Calculated properties

## stibnite Sb2S3, Sr atom occupying a Sb lattice site (Sr_Sb), 4c site, 6 S neighbors, mean distance 2.84 Å, chemical potentials giving the lowest formation energy: Δμ(Sr) = -5.2 eV, Δμ(Sb) = -0.8 eV (elemental references)
r2SCAN+rVV10 with HSE06 band edges results
remark: not checked against measurements
E_form at the VBM (q = +1): 0.21 eV
E_form at the VBM (q = -1): 1.11 eV
formation energy with the Fermi level at midgap: 0.20 eV

## substitutional W on the Si site near the Si(001) surface covered with Si4O5N2, 1.4 Å into the amorphous Si4O5N2 from interface 2, at a site bonded to 1 N + 3 O, Fermi level at the VBM of Si, against bcc W and Si
HISS results
remark: one site in one model; a hybrid's energy for a metal is a doubtful reference; not checked against measurements
ΔH_f (q = +1): 4.77 eV
ΔH_f (q = 0): 5.63 eV

## InGaZnO4 (R3m) with Ta on 11.1% of the Zn sites (1.4×10²¹ cm⁻³), crystal with Ga and Zn in separate layers, periodic array of neutral dopants, at the undoped r2SCAN lattice, site symmetry m, no spin-orbit coupling
HSE06 on r2SCAN geometries results
remark: not checked against measurements; another form is close in energy, and other methods may prefer it
ΔE on doping, lowest split VBM level (majority spin): -0.639 eV
spectral weight w of the lowest-lying sublevel of the majority-spin valence-band edge: 7 %
energy of the second-lowest majority-spin VBM-derived level relative to the undoped VBM: -0.189 eV
VBM spectral weight in the second lowest of its split levels (majority spin): 54 %

## Ni substituting for Si at the (131) twin boundary in C54 TiSi2, one solute atom per 0.73 nm², with a the shortest axis and c the longest
r2SCAN meta-GGA results
remark: not checked against measurements
change in Griffith work of interfacial separation per solute atom (Rice-Wang, negative if embrittling), solute kept at the site where cleavage finds it: 0.57 eV
solute-induced change in work of separation, without solute migration to a more stable surface site: 0.12 J m-2
surface binding energy of the solute with respect to a substitutional site in bulk TiSi2, solute left in place on cleavage, negative for binding: -0.67 eV

## Al2SiO5 in non-crystalline form, reaction Al-O + HBr → Al-Br + H-O of one molecule with one Al-O bond, attack at Al 5-fold coordinated by O, leaving O 3-fold coordinated by Al at 124° and 127° to the reacting bond, one 1.92 Å bond chosen for low TS and product energies
r2SCAN+rVV10 results
remark: this method missed its lab check on reaction energies; a learned potential made the glass; other bonds change too; the search is unsure in glasses with a metal
reaction energy relative to the gas-phase molecule and the pristine glass (negative = exothermic): -0.88 eV

## TaN in P-6m2, Au diffusing by the vacancy mechanism, on the N sublattice, in a pair with one N vacancy
PBEsol on r2SCAN geometries results
remark: not checked against measurements; may not be converged with the cell's size; the host rearranges differently round the pair and the lone vacancy
solute–vacancy binding energy (positive = attractive): 1.11 eV

## the gas-phase oxidative addition Ir(CH2CHCH2)(CO)3 + N2H4 → Ir(CH2CHCH2)(NH2)2(CO)3
ωB97X-D3(BJ) results
Δ_rS(298 K, 1 bar): -155.6 J/(mol K)
zero-point energy difference (products minus reactants): -1.0 kJ mol⁻¹

## the aqueous cleavage of the In-P bond of In(OH)2(H2O)-PH2 (a cluster model of InP) by OH⁻, 1 further explicit water, etchant at 1 mol/L, hydrolysis
DLPNO-CCSD(T)/CBS//B3LYP-D4 plus ωB97M-V/SMD solvation results
remark: this method missed its lab check; the metal has fewer neighbors than in many solids, so may react far more easily than its film; the metal may hold too few waters; with so few waters the barrier may be far off; ωB97M-V's barriers on metals are below measured ones
Gibbs free energy of activation ΔG‡ at 25 °C for the greatest climb from the reactants or any previously reached minimum: 106.5 kJ mol⁻¹
log10(k_Eyring/s⁻¹) per bond at 25 °C with 1 mol/L etchant: -5.9

## β-Si3N4(0001) with 6.0 NH2 and 6.0 NH per nm², reaction N-Si(SiCl3)(NH2)2* + NH3 → N-Si(NH2)3* + SiHCl3 (co-reactant's ligand exchange; following N-H* + Si2Cl6 → N-Si(SiCl3)Cl2* + HCl and then N-Si(SiCl3)Cl2* + NH3 → N-Si(SiCl3)Cl(NH2)* + HCl and then N-Si(SiCl3)Cl(NH2)* + NH3 → N-Si(SiCl3)(NH2)2* + HCl; the grafted Si is bonded to one NH of the surface; SiCl3 = trichlorosilyl), 1.50 nm² cell
transition-state theory on r2SCAN+rVV10 results
remark: this method missed its lab check on barriers
lg(r/s⁻¹) per vacant site for reaction from the gas phase at 100 °C and 1 Torr: -3.1
lg(r/s⁻¹) per vacant site for reaction from the gas phase at 200 °C and 1 Torr: -2.2
lg(r/s⁻¹) per vacant site for reaction from the gas phase at 300 °C and 1 Torr: -1.6
lg(r/s⁻¹) per vacant site for reaction from the gas phase at 400 °C and 1 Torr: -1.1
log10(k/s⁻¹) from the adsorbed state at 100 °C: 1.5
log10(k/s⁻¹) from the adsorbed state at 200 °C: 3.5

## AlN, Ge–O defect pair (Ge_Al–O_N), charge -2, atom: Al with 1 O at 1.78 Å and 3 N at 1.88 Å, 1.8 Å from the defect
r2SCAN ΔSCF results
remark: such values missed their lab check, which had only other elements
Al 2p core-level shift relative to the perfect crystal: -0.41 eV
initial-state contribution to the Al 2p core-level shift relative to the perfect crystal: -0.48 eV
final-state contribution to the Al 2p core-level shift relative to the perfect crystal: 0.07 eV

## the first transition state in the aqueous cleavage of the Nb-N bond of NbO(OH)2-NHNbO(OH)2 (a cluster model of the oxidised surface of a nitride of Nb) by H3PO4, 3 further explicit waters, etchant at 1 mol/L, a path on which the metal first binds the new group; at this point: Nb-O forms
B3LYP-D4/C-PCM results
magnitude of the unstable-mode frequency: 82 cm-1
∠(forming bond, bond to LG): 80 deg

## O vacancy in the interfacial region between HfO2 and the In-terminated InP(001) substrate, 2.1 Å into the amorphous HfO2 from interface 1, the upper cation-terminated (001) face of InP against HfO2, at a site bonded to 3 Hf
r2SCAN meta-GGA results
remark: one site in one model; includes a wider rearrangement of the stack; the carrier is trapped on other atoms nearby; not converged with the cell's size; a lower structure may be missing; the same calculation in HSE06 missed its lab check
effective correlation energy U for defect charge q = +1: -2.77 eV

## reaction MoO2(acac)2* → MoO2(CH3C(O)CC(CH3)O)(acac)* + H* on Mo(110) precovered with 9.1 NH per nm², 1.75 nm² cell, acac: acetylacetonate
RPBE//rev-vdW-DF2 results
remark: the layer has a lower arrangement that the search missed; the layer rearranges into a higher form than its reference, and a lower one may exist
transition-state energy relative to that on the clean surface, both referenced to the gas phase: 2.16 eV

## amorphous ternary oxide containing indium and gallium in a mole ratio of 1 to 2, O atom (bonded to 1 In and 2 Ga; 3.32 Å from the defect) at an O vacancy (charge +2; the missing O was bonded to 3 Ga; nearest metals Ga at 2.1 Å, Ga at 2.4 Å, Ga at 2.5 Å, In at 3.2 Å and Ga at 3.3 Å)
LAK on r2SCAN geometries results
remark: such values missed their lab check; a learned potential made the glass
oxygen-17 quadrupolar coupling C_Q: 3.75 MHz

## amorphous Ga-Zn oxide (Ga:Zn = 5:1), O atom (bonded to 3 Ga; 2.81 Å from the defect) at an O vacancy (charge +2; the missing O was bonded to 3 Ga; nearest metals Ga at 1.9 Å, Ga at 2.2 Å, Ga at 2.3 Å, Ga at 3.0 Å and Ga at 3.5 Å)
HSE06 on r2SCAN geometries results
remark: such values missed their lab check; a learned potential made the glass
oxygen-17 quadrupolar coupling C_Q: 4.63 MHz

## fully OH-capped 4H-SiC(0001) surface, one OH per topmost Si, ordered monolayer of the silanetriol C6H8O3Si (O-H* + R-Si(OH)3 → O-Si(OH)2R* + H2O, R = phenyl), Γ = 4.88 molecules nm⁻², 2/cell
optB88-vdW on rev-vdW-DF2 geometries results
remark: not checked against measurements; on the hexagonally stacked one of this polytype's two terraces; the silanes aren't cross-linked
monolayer formation energy per molecule from the uncoated substrate and the vapor (negative values favorable): 0.09 eV